Simulation summary

With r2SCAN+rVV10, we obtain for the ligand transfer F* + SiHCl3 → Cl* + SiHFCl2, which hands Cl to a top Zn atom (originally bonded to 4 F and 1 O) on fluorine-passivated wurtzite ZnO(10-10) with 11.9 fluorine atoms per nm² (1.34 nm² slab cell) (remark: the saddle covers only a later part of the step; the surface is metastable, as it has a lower form) a Bader charge of the reacting Zn atom at the transition state of 1.44 e, a Bader charge of the reacting F atom at the transition state of -0.86 e, a Bader charge of the reacting Si atom at the transition state of 3.07 e and a Bader charge of the reacting Cl atom at the transition state of -0.60 e.
With r2SCAN+rVV10, we obtain for the reaction O-ZnCl* + H → O-Zn* + HCl (ligand's removal by a hydrogen atom; following O-H* + ZnCl2 → O-ZnCl* + HCl; the grafted Zn is bonded to one O and one OH of the surface) on α-cristobalite SiO2(101) with 4.9 Q3 silanols (single Si-OH) per nm² (in-plane supercell area 1.63 nm²) a Bader charge of the reacting Zn atom at the transition state of 1.06 e, a Bader charge of the reacting Cl atom at the transition state of -0.47 e and a Bader charge of the reacting H atom at the transition state of 0.11 e.